Calculated properties

| Formula | Symmetry | Method | Remark | Highest Γ-point phonon frequency [1/cm] |
|---|---|---|---|---|
| tetragonal In2SnTi5 | #139 | PBEsol | without LO-TO splitting | 248 |
| rhombohedral B2Pt3 | #167 | PET-OMAD-S (machine-learned potential) | without LO-TO splitting | 579 |